First-principles data

According to DFT-r2SCAN, Ti4Nb4Zn(100) [I4/mmm, tetragonal] (4.7 Å slab) has a density of states within about 0.2 eV of the Fermi level of 1.247 states/eV per atom.

According to r2SCAN+SOC, Ti5Se4(001) [I4/m, tetragonal] (6.9 Å slab) has a density of states within about 0.2 eV of the Fermi level of 1.036 states/eV per atom.

At the rev-vdW-DF2 level, Rh4Co5 [I4/mmm, tetragonal] shows a density of states within about 0.2 eV of the Fermi level of 1.473 states/eV per atom, a spin polarisation near the Fermi level of -13.16 % and a largest spin moment on one atom of 1.531 μB.

At the r2SCAN-L level, MoCo3Al2 [P4/mmm, tetragonal] shows a density of states within about 0.2 eV of the Fermi level of 0.479 states/eV per atom.

At the DFT-r2SCAN level, CoPd2 [I4/mmm, tetragonal] shows a density of states within about 0.2 eV of the Fermi level of 0.700 states/eV per atom, a mean Fermi velocity of 4.618 10⁵ m/s, a spin polarisation near the Fermi level of -61.21 % and a largest spin moment on one atom of 2.243 μB.

At the DFT-HSE06 level, the (100) surface of BaPtAuBi2 [P21/m] (10.0 Å film) shows a density of states within about 0.2 eV of the Fermi level of 0.331 states/eV per atom.

At the WC level, L10 AuCu [P4/mmm, tetragonal] shows a density of states within about 0.2 eV of the Fermi level of 0.293 states/eV per atom.

According to DFT-HSE06, Zr3Zn2O(001) [P4132, cubic] (5.4 Å slab) has a density of states within about 0.2 eV of the Fermi level of 0.523 states/eV per atom.